{"compound": "dissociation of adsorbed C2H4 into 2 adsorbed CH2 on Si-terminated HfSi(210) (b < c < a setting)", "method": "optB88-vdW//rev-vdW-DF2", "remark": "the same calculation in rev-vdW-DF2 missed its lab check", "activation barrier relative to the adsorbed reactant [eV]": 1.34, "saddle-point energy with respect to the gaseous reactant [eV]": 0.49}
{"compound": "reaction CH* → C* + H* on Al-terminated NiAl(100)", "method": "rev-vdW-DF2", "remark": "this method missed its lab check", "activation barrier relative to the adsorbed reactant [eV]": 1.45}
{"compound": "CH3CH2CH2CH3* dissociation to CH3CH2CH2CH2* + H* at the (100) surface of iridium", "method": "r2SCAN+rVV10//rev-vdW-DF2", "remark": "the same calculation in rev-vdW-DF2 missed its lab check", "activation barrier relative to the adsorbed reactant [eV]": 0.34, "saddle-point energy with respect to the gaseous reactant [eV]": -0.38}
{"compound": "the reaction Co(CH2CHCH2)(CO)3* → Co(CO)3* + CH2CHCH2* on Co/Si-terminated CoSi(100) precovered with 2.6 CH2CHCH2 per nm²", "system": "1.56 nm² cell", "method": "RPBE//rev-vdW-DF2", "remark": "the reactant is unbound in this method, so this means little", "activation barrier relative to the adsorbed reactant [eV]": 1.02}
{"compound": "Ti(C6H6)2* splitting into Ti(C6H6)* and C6H6* on the (111) facet of C54-TiSi2, Si-terminated, with 13.2 H per nm² preadsorbed", "system": "1.82 nm² surface supercell", "method": "rev-vdW-DF2", "remark": "this method missed its lab check on clean surfaces' barriers; the surface itself rearranges; the layer rearranges into a lower form than its reference; the layer has a lower arrangement that the search missed; counts from the reactant's rearranged layer; the search may have missed a lower arrangement of the layer; may include a further rebuilding of the surface; DFT didn't follow the whole path; the saddle is mainly another motion than the bond's breaking", "activation barrier relative to the adsorbed reactant [eV]": 0.65}
{"compound": "reaction CH2C(CH)N* → CH2CN* + CH* on Al/Cu-terminated η2-CuAl(001) (axes b < c < a)", "method": "rev-vdW-DF2", "remark": "this method missed its lab check; the surface itself rearranges", "activation barrier relative to the adsorbed reactant [eV]": 1.42}
{"compound": "reaction Ru(Me-amd)2(CO)2* → Ru(Me-amd)(CO)2* + Me-amd* on Ru(10-15) precovered with 5.9 O per nm²", "system": "1.69 nm² cell, Me-amd: N,N'-dimethylacetamidinate", "method": "rev-vdW-DF2", "remark": "this method missed its lab check on clean surfaces' barriers; the layer rearranges into a higher form than its reference, and a lower one may exist; the search may have missed a lower arrangement of the layer", "activation barrier relative to the adsorbed reactant [eV]": 0.03, "saddle-point energy with respect to the gaseous reactant [eV]": -3.85}
{"compound": "reaction Hf(NH3)CpCl2* → HfCpCl2* + NH3* on Hf/N-terminated HfN(100)", "method": "optB88-vdW//rev-vdW-DF2", "remark": "the same calculation in rev-vdW-DF2 missed its lab check", "activation barrier relative to the adsorbed reactant [eV]": 0.13}
{"compound": "bond-breaking step HCOOH* → CHOH* + oxygen adatom on molybdenum (321) with a preadsorbed CH2CHCH2 density of 2.7 nm⁻²", "system": "1.11 nm² surface supercell", "method": "rev-vdW-DF2", "remark": "this method missed its lab check on clean surfaces' barriers", "activation barrier relative to the adsorbed reactant [eV]": 0.21, "reverse Ea relative to isolated adsorbed products [eV]": 1.23, "difference in gas-referenced transition-state energy between the covered and clean surfaces (covered − clean) [eV]": -0.06}
{"compound": "CH3CCH* dissociation to CH3CC* + H* at the (110) surface of tungsten", "method": "r2SCAN+rVV10//rev-vdW-DF2", "remark": "the same calculation in rev-vdW-DF2 missed its lab check", "activation barrier relative to the adsorbed reactant [eV]": 1.20, "saddle-point energy with respect to the gaseous reactant [eV]": -3.71}
{"compound": "reaction RuCl2(CO)3* → RuCl2(CO)2* + CO* on Al-terminated RuAl(100) precovered with 3.7 C2H5 per nm²", "system": "1.07 nm² surface supercell", "method": "optB88-vdW//rev-vdW-DF2", "remark": "the same calculation in rev-vdW-DF2 missed its lab check on clean surfaces' barriers; the layer rearranges into a higher form than its reference, and a lower one may exist", "activation barrier relative to the adsorbed reactant [eV]": 1.03}
{"compound": "decomposition of Co(CO)3(NO)* to Co(CO)2(NO)* + CO* on the (110) face of CoAl terminated by both aluminum and cobalt and carrying 14.3 Al adatoms per square nanometer", "system": "0.91 nm² surface supercell", "method": "RPBE//rev-vdW-DF2", "remark": "the surface itself rearranges; the layer rearranges into a lower form than its reference; an adsorbed state may be short-lived; only an estimate, as no saddle converged", "activation barrier relative to the adsorbed reactant [eV]": 0.39}